rutile SnO2 (P42/mnm), Y on Sn's site, charge 0, spin 1/2, about Cs symmetry, nucleus: O with 3 Sn at 2.06 to 2.10 Å, 2.84 Å from the atom with the most spin, mean of 2 alike; PBEsol on HSE06 geometries; ¹⁷O isotropic hyperfine coupling constant -1.15 MHz; ¹⁷O anisotropic HFCC A_aniso (A∥ = A_iso + 2A_aniso) -6.58 MHz; ¹⁷O quadrupole coupling constant 5.75 MHz; N↑ − N↓ in the atom's Voronoi cell 0.041 electrons
hfac ligand loss on Cu(111) (AlH2(hfac)* → AlH2* + hfac*), hfac: hexafluoroacetylacetonate; harmonic transition-state theory on rev-vdW-DF2 (remark: this method missed its lab check on barriers; a bond is so stretched that an adsorbate may be little more than its pieces; DFT didn't follow the whole path); lg(k_fwd/s⁻¹) at 200 °C -5.2; lg(k_fwd/s⁻¹) at 300 °C -1.9; lg(k_fwd/s⁻¹) at 400 °C 0.5
a single Ga adatom on Ti(0001); transition-state theory on RPBE with PBEsol's prefactor (remark: the same calculation in r2SCAN+rVV10 missed its lab check on barriers; only a scale, as the barrier is under 3 kT); k_hop per path along the easiest direction (T = 250 °C) 2.3e+11 s⁻¹; k_hop per path along the easiest direction (T = 400 °C) 4.1e+11 s⁻¹
gaseous Mo(NtBu)2H, name: bis(tert-butylimido)hydridomolybdenum; binary-encounter-Bethe (BEB) theory on G0W0 levels//ωB97X-D3(BJ) (remark: not checked against measurements); total cross section for ionization by electron impact at 50 eV 32.8 Å²; total cross section for ionization by electron impact at 70 eV 34.5 Å²; total cross section for ionization by electron impact at 100 eV 33.3 Å²; total cross section for ionization by electron impact at 200 eV 26.2 Å²; total cross section for ionization by electron impact at 500 eV 15.3 Å²; total cross section for ionization by electron impact at 1000 eV 9.25 Å²
reaction Al(CH3)3* → Al(CH3)2* + CH3* on Al-terminated γ-TiAl(110) precovered with 8.8 Cl per nm², periodic surface cell of 1.37 square nanometres; harmonic transition-state theory on RPBE//rev-vdW-DF2 (remark: the surface itself rearranges; the layer rearranges into a lower form than its reference; an adsorbed state may be short-lived; the layer has a lower arrangement that the search missed; counts from the reactant's rearranged layer; the search may have missed a lower arrangement of the layer; may include a further rebuilding of the surface; the layer is metastable; the reactant is unbound in this method, so this means little); lg(k_fwd/s⁻¹) at 200 °C 7.6; lg(k_fwd/s⁻¹) at 300 °C 8.5; lg(k_fwd/s⁻¹) at 400 °C 9.1
O vacancy with added H near the amorphous Hf0.5Zr0.5O2/amorphous SiO2 interface, within non-crystalline Hf0.5Zr0.5O2, 1.2 Å from interface no. 1; DFT-HSE06 (remark: one site in one model; the passivant doesn't stay bonded at the defect); total spin magnetisation in charge state +2 1 μB; nearest-neighbor distance of the H atom, to O, charge state +2 0.967 angstrom; net atomic charge on the H atom from IAO population analysis, charge state +2 0.39 e; largest atomic Hirshfeld spin population, on Hf, charge state +2 0.36 μB
Ni(tmeda)Cl2* + Al(C2H5)3* → Ni(tmeda)Cl* + Al(C2H5)3Cl* on Ni2Al3(10-11) (Al-terminated), tmeda: tetramethylethylenediamine; harmonic transition-state theory on r2SCAN+rVV10//rev-vdW-DF2 (remark: the same calculation in rev-vdW-DF2 missed its lab check on barriers; only an estimate, as no saddle converged; a reactant or product has no intact minimum); log10 of the reverse reaction rate per site in s⁻¹ at unit coverages and 300 °C 2.3
gaseous Mo(C6H6)(CO), name: (benzene)(carbonyl)molybdenum; binary-encounter-Bethe (BEB) theory on G0W0 levels//ωB97X-D3(BJ) (remark: not checked against measurements); total cross section for ionization by electron impact at 8 eV 1.03 Å²; total cross section for ionization by electron impact at 10 eV 2.62 Å²; total cross section for ionization by electron impact at 12 eV 4.34 Å²; total cross section for ionization by electron impact at 15 eV 7.26 Å²; total cross section for ionization by electron impact at 20 eV 12.5 Å²; total cross section for ionization by electron impact at 30 eV 19.6 Å²
amorphous ternary oxide containing gallium and zinc in a mole ratio of 1 to 2, O atom (bonded to 2 Ga and 2 Zn; 3.17 Å from the defect) at an O vacancy holding two H (charge 0; as two H on metals; the missing O was bonded to 2 Ga and 1 Zn; nearest metals Zn at 1.7 Å, Ga at 2.3 Å, Ga at 2.3 Å, Zn at 3.4 Å and Ga at 3.4 Å); HSE06 on r2SCAN geometries (remark: such values missed their lab check; a learned potential made the glass); ¹⁷O NMR quadrupolar coupling parameter C_Q 2.12 MHz
orthorhombic PbZrO3, Cr incorporated on the Zr sublattice (Cr_Zr); r2SCAN with HSE06 band edges (remark: a charge may not be stable; such peaks were too low in GaN; this method missed its lab check on levels); peak photon energy emitted if electron capture by the 0 charge state is radiative 1.60 eV
low quartz (SiO2), Cu–Ge defect pair (Cu_i–Ge_Si), ground-state configuration in each charge state; DFT-HSE06 (remark: not checked against measurements); relaxation volume at charge +1, Fermi level at the top of the valence band 11.2 Å3; defect relaxation volume in charge state +1 at EF = E_CBM 28.0 Å3; change in formation energy per unit tensile biaxial strain in the (001) plane for charge state +1 with the Fermi level at the valence band maximum -52 meV/%; dE_f/dε for uniaxial stress ∥ [100] (ε > 0 in tension, q = +1, EF = E_VBM, min. over orientations) -37 meV/%; max. dE_f/dε over orientations (uniaxial stress ∥ [100], tensile ε > 0, q = +1, EF = E_VBM) -17 meV/%
V on Si's site with added H near the interface of nitrided SiO2 on the polar faces of 4H-SiC, 3.1 Å into the 4H-SiC from interface 1, the Si face, (0001), of 4H-SiC against nitrided SiO2; DFT-HSE06 (remark: one site in one model; this method missed its lab check); one third of the trace of the 51V hyperfine tensor A, atom with the most spin, charge state 0 -172.3 MHz
4H-SiC (P63mc), C–Cl defect pair (C_i–Cl_C), C_h site, net magnetic moment 0 μB at q = +1 and 1 μB at q = 0, not the lowest-energy form but a metastable one at q = +1; r2SCAN + one-dimensional multiphonon theory with HSE06 coupling (remark: it has rearranged away from the named sites; other routes probably dominate; such values missed their lab check badly, and real capture can be far faster); hole capture cross section by direct multiphonon emission at 300 K for the defect in charge state 0 5.4e-22 cm²
Ir(MeCp)(chd) adsorbed on Ir(211) precovered with 7.7 NH per nm², 1.82 nm² cell, chd: 1,3-cyclohexadiene; rev-vdW-DF2 (remark: an adsorbate's ring lies on the surface, and has nearly left its metal); net atoms-in-molecules (AIM) charge of the adsorbate 0.00 e; adsorption-induced work function change -0.14 eV; highest harmonic wavenumber of the adsorbate 3109 cm⁻¹
GaP, Br incorporated on the P sublattice (Br_P); DFT-r2SCAN; bromine Bader net charge at a total defect charge of +2 -0.55 e; bromine Bader net charge at a total defect charge of +1 -0.57 e; bromine Bader net charge at a total defect charge of 0 -0.57 e
Na2Si2O5 (amorphous), reaction Si-O + HF → Si-F + H-O of one molecule with one Si-O bond, for one representative 1.64 Å Si–O bond, attacked Si coordinated by 4 O, leaving O by 2 Si, Si–O–Si angle 130°; r2SCAN+rVV10 (remark: a learned potential made the glass; other bonds change too; the highest of 2 saddles); zero-point vibrational energy (ZPVE) correction to the saddle-point energy relative to the free molecule and the gas-free glass 0.07 eV
TiAlN2 (I41/amd), P trapped at a vacancy of Al, P next to 3 N, one Ti atom moved from its own site to a site of Al; DFT-r2SCAN; energy quantum of the softest of the three localised phosphorus vibrations with the host held fixed 45 meV; ħω_2 of P in the frozen host (ω1 ≤ ω2 ≤ ω3) 49 meV; highest P vibrational frequency ħω in the rigid-lattice approximation 51 meV
NH2 adsorbate on the W-terminated face of bare WC(0001), coverage 1.14 per nm², reacted: split into NH (on W) and H (on W), 1 N-H bond opened; rev-vdW-DF2 (remark: the same calculation in r2SCAN+rVV10 missed its lab check; other products may be lower); adsorption energy with surface reaction, referenced to the gas-phase molecule (exothermic negative) -5.51 eV
zircon-type HfSiO4, Ni at an interstitial site (Ni_i); r2SCAN with HSE06 band edges (remark: a lower state may be missing; less sure for a partly filled d or f shell; an unsure finite-size correction; the host's gap may be too narrow); E(3+/2+) - E_VBM 0.66 eV; E_CBM - E(3+/2+) 6.59 eV
Ta (Im-3m), Co_Ta at the unstable stacking fault along the 1/2[1-11] slip path on (110); DFT-r2SCAN; Bader charge on Co at the site closest to the fault plane -0.92 e; d_min(Co–X) at the site nearest the fault plane, X = any neighboring atom 2.646 angstrom; net atomic charge of Co from Bader analysis, far from the fault -0.82 e; dNN(Co) far from the fault 2.784 angstrom; relaxation volume far from the fault -6.9 Å3
amorphous ternary oxide containing gallium and zinc in a mole ratio of 1 to 1, Ga atom (bonded to 4 O; 3.21 Å from the defect) at an O vacancy holding two H (charge +2; as one H on metal and a hydroxyl; the missing O was bonded to 2 Ga and 1 Zn; nearest metals Ga at 1.7 Å, Ga at 1.9 Å, Zn at 2.3 Å, Zn at 2.7 Å and Ga at 3.4 Å); DFT-r2SCAN (remark: such values missed their lab check; a learned potential made the glass); ⁷¹Ga NMR quadrupolar coupling parameter C_Q 10.4 MHz; asymmetry ηQ of the quadrupole coupling tensor 0.53
Ta4N5 (I4/m), interstitial O, most stable site, O next to 3 Ta and 4 N, O taken from H2O with release of H2; PBEsol on rescaled r2SCAN geometries (remark: not checked against measurements); heat of solution without zero-point correction 3.72 eV; solution energy E_sol with r²SCAN ZPE 3.53 eV
amorphous In-Ga-Zn oxide (In:Ga:Zn = 4:1:1), In atom (bonded to 6 O; 3.66 Å from the defect) at an O vacancy holding one H (charge -1; as H on metal; the missing O was bonded to 4 In; nearest metals In at 1.6 Å, In at 2.0 Å, In at 2.3 Å, In at 2.7 Å and In at 3.8 Å); LAK on r2SCAN geometries (remark: such values missed their lab check, which had only other elements; a learned potential made the glass; it may ionize in a larger cell; metals trap two of the electrons, and in HSE06 such forms are almost never as stable as charge +1); ¹¹⁵In NMR quadrupolar coupling parameter C_Q 146 MHz
initially unpassivated ruthenium (10-10) surface with hydrogen adsorbed to an areal density of 17.4 atoms/nm², reaction 1/2 H2(g) → H(surface), in-plane supercell area: 0.92 nm2; r2SCAN+rVV10 (remark: this method missed its lab check; r2SCAN+rVV10's magnetism here may be an artefact); mean reaction energy between zero coverage and this coverage -0.57 eV; incremental reaction energy, averaged from 13.1 per nm² up to this coverage -0.43 eV